Calculated properties

When the (10-11) Zr2InN surface [R-3m] (terminated by a half-occupied layer of N over Zr) is calculated with r²SCAN, the surface energy is 1.62 J/m².
We ran r²SCAN on the (1 0 1) Sc4Ni3Zn surface [P4/mmm] (terminated by a half-occupied layer of NiZn over 2 Sc) and found that its surface energy is 1.56 J/m².
When the (1 1 -3) HfNb8 surface [C2/m] (terminated by HfNb8 over HfNb8) is calculated with r²SCAN, the surface energy is 2.15 J/m².
When the (0 1 0) alpha-Cu2V2O7 surface (terminated by O over CuO) is calculated with r²SCAN, the surface energy is 0.52 J/m².